Calculated properties

MACE-MPA-0 (machine-learned potential) gives trigonal ScY2N3 [P-3m1, No. 164] an energy of formation of -1.77 eV per atom.
rev-vdW-DF2 predicts that orthorhombic MoReS3Se [Pmm2, No. 25] ((010)-plane biaxial strain: -1.6%) has a lattice constant a of 3.109 Å, a lattice constant b of 12.64 Å, a lattice constant c of 5.443 Å, a density of 7.100 g/cm³, a mean distance to the nearest neighbour of 2.420 Å and a shortest distance from Se to its first shell of neighbours of 2.537 Å.